Simulation summary

* α-silicon nitride (space group P31c), under uniaxial strain of -1.5% in the [0001] direction, other dimensions fixed: GFN1-xTB (tight binding) (remark: doubtful) directional harmonic mean hole mass ⟨1/m_h*⟩⁻¹ 2.562 mₑ
* hafnium titanate (space group I-4m2), sheared by +1.5% between the [110] and [001] axes: rSCAN (remark: doubtful) directional harmonic mean hole mass ⟨1/m_h*⟩⁻¹ 2.598 mₑ
* AlNbO8Si2 (space group I-4m2): DFT-PBE directional harmonic mean hole mass ⟨1/m_h*⟩⁻¹ 1.932 mₑ
* AlIn5P6 (space group Cm): BLYP directional harmonic mean hole mass ⟨1/m_h*⟩⁻¹ 0.088 mₑ
* AuNa5Sb2 (space group R-3m): DFT-PBE directional harmonic mean hole mass ⟨1/m_h*⟩⁻¹ 0.378 mₑ
* GeSi (space group Imm2), ε_[100] = -0.8%, uniaxial: GFN1-xTB (tight binding) (remark: doubtful: the gap is so narrow that the bands may be inverted) directional harmonic mean hole mass ⟨1/m_h*⟩⁻¹ 0.191 mₑ
* PbHg4S5 (space group Imm2), -2% biaxial strain in the (100) plane: PBE+D3 directional harmonic mean hole mass ⟨1/m_h*⟩⁻¹ 1.965 mₑ
* GaN4Sc2Y (space group Cm), at 12 gigapascals: DFT-PBEsol directional harmonic mean hole mass ⟨1/m_h*⟩⁻¹ 0.503 mₑ
* PbSrZr2O6 (space group P4/mmm), on the lattice of BaSrZr2O6: SCAN (remark: doubtful) directional harmonic mean hole mass ⟨1/m_h*⟩⁻¹ 1.533 mₑ
* HfO6Pb2Ti (space group R3m): DFT-PBEsol directional harmonic mean hole mass ⟨1/m_h*⟩⁻¹ 0.623 mₑ, ΔE (vs. Pmm2 phase) -1.44 meV per atom
* AlAsIn5P5 (space group P3m1), ε_[1-100] = +1.6%, uniaxial: DFT-PBEsol directional harmonic mean hole mass ⟨1/m_h*⟩⁻¹ 0.126 mₑ, strain-induced change in total energy 1.763 meV per atom, uniaxial tensile stress (negative in compression) 1.425 GPa
* AlIn3N4 (space group Cm), -2.25% biaxial strain in the (010) plane, other dimensions held: DFT (r2SCAN) directional harmonic mean hole mass ⟨1/m_h*⟩⁻¹ 0.371 mₑ, strain-induced change in total energy 17.57 meV per atom, average in-plane stress (tensile positive) -8.881 GPa